First-principles data

Mg2La [Fd-3m, no. 227], constrained to the Mg2Y lattice by DFT-PBEsol -> min. optical phonon freq. at Γ (imag. as negative) 66.43 cm-1
Ga2SSe2 [I4_1md, no. 109] by DFT-r2SCAN -> CBM effective mass 0.24 m₀
Au2ZnGeTe4 [I-42m, no. 121] by DFT-PBEsol -> average volume per atom 29 Å³/atom
AlGa2As2Sb [P3m1, no. 156] by WC -> enthalpy of formation -0.2 eV atom⁻¹